When one H2 molecule in amorphous CaMgSi₂O₆ network (at one cell's bottleneck, in a ring of 1 Ca, 2 Mg, 2 Si and 5 O atoms, centred 1.73 Å from the nearest atom of the undisturbed glass, closest contact H to O 1.81 Å, at the transition state) is calculated with r²SCAN+rVV10 (remark: a learned potential made the glass), the largest harmonic wavenumber of the guest species with the host immobilized is 4320 cm^-1, the guest harm. vib. freq. (2nd highest, glass fixed) is 1170 cm^-1, the 3rd highest harmonic vibrational wavenumber of the guest in the rigid glass is 1090 cm^-1, the 4th largest harmonic wavenumber of the guest species with the host immobilized is 760 cm^-1 and the 5th largest harmonic wavenumber of the guest species with the host immobilized is 520 cm^-1.

When BH₃* → BH₂* + H* on Cp-precovered Mo(110) (2.3 Cp/nm²) (1.75 nm² cell) is calculated with harmonic transition-state theory on RPBE//rev-vdW-DF2 (remark: the barrier may be too high, as the path starts above the reactants' lowest state), the base-10 logarithm of the forward reaction rate constant in s⁻¹ at 200 °C is 8.7, the base-10 logarithm of the forward reaction rate constant in s⁻¹ at 300 °C is 9.6, the base-10 logarithm of the forward reaction rate constant in s⁻¹ at 400 °C is 10.2 and the log10 of the reverse rate constant in s⁻¹ at 300 °C, per site at unit coverages is 7.9.

When substitutional S on the O site in tetragonal rutile stannic oxide (net spin 0 μB at charge +6 and 1 μB at charge +5, in a metastable form at charge +5) is calculated with DFT-r2SCAN (remark: it has rearranged away from the named sites; one charge is never the lowest (negative U); the same atoms are lower as another defect; an unsure charge correction; the carrier changes its orbital on the way; from an extrapolated curve; such barriers missed their lab check, and real ones can be far lower), the classical barrier for electron capture at charge state +6 (configuration-coordinate diagram) is 0.12 eV, the Marcus barrier height for electron trapping at the defect with charge +6 is 0.10 eV and the Marcus barrier height for hole trapping at the defect with charge +5 is 0.22 eV.

We ran transition-state theory with Eckart tunneling on r²SCAN-D4//ωB97X-D3(BJ) on the gas-phase protolysis SiH(N(CH3)2)3 + PH3 → CH3N(CH3)Si(N(CH3)2)(PH2)N(CH3)CH3 + H2 (remark: the same calculation in ωB97M-V missed its lab check on rates) and found that its common logarithm of the high-pressure limiting rate coefficient in cm³ molecule⁻¹ s⁻¹ at 100 °C is -44.7, its common logarithm of the high-pressure limiting rate coefficient in cm³ molecule⁻¹ s⁻¹ at 200 °C is -38.3, its common logarithm of the high-pressure limiting rate coefficient in cm³ molecule⁻¹ s⁻¹ at 300 °C is -34.0 and its common logarithm of the high-pressure limiting rate coefficient in cm³ molecule⁻¹ s⁻¹ at 400 °C is -31.0.

We ran binary-encounter-Bethe (BEB) theory on G0W0 levels//ωB97X-D3(BJ) on gaseous BF(OH)2 (name: fluorodihydroxyborane) (remark: not checked against measurements) and found that its total electron-impact ionization cross section Q_ion(200 eV) is 5.67 Å², its total electron-impact ionization cross section Q_ion(500 eV) is 3.64 Å² and its total electron-impact ionization cross section Q_ion(1000 eV) is 2.29 Å².

When a shorted metal/AlN/metal structure ((0001)-oriented wurtzite film, Ru(0001) electrodes) (8 cation planes thick, hcp Ru strained to fit the film, abrupt single-domain model, with 1 N added for each outermost cation at its top interface, polarized toward the top interface) is calculated with PBEsol on r²SCAN+rVV10 geometries (remark: not checked against measurements; sensitive to the k-mesh in the reference capacitor), the n-type Schottky barrier shift at the top interface with respect to the stoichiometric case is 0.01 eV.

We ran ωB97M-V/SMD//B3LYP-D4 on the intermediate in the aqueous oxidation of the Si-Si bond of SiH2(NH2)-SiH3 (a cluster model of silicon-rich nitride) by peracetic acid (3 further explicit waters, etchant at 1 mol/L, multistep oxidation; at this point: adduct) and found that its Si(central)–Si(leaving) Wiberg index is 0.96, its IAO partial charge of the central Si is 0.80 e, its IAO charge on the leaving Si is 0.33 e and its new-bond Si–O Wiberg index is 0.46.

We ran RPBE on Cl on Se's site in 2H-WSe2 (P63/mmc) (2H polytype, at the measured lattice, charge +1, C3v symmetry, local vibrational mode: the only one) (remark: may lie within the host's longitudinal optical band) and found that its wave number within the harmonic approximation is 308 cm^-1.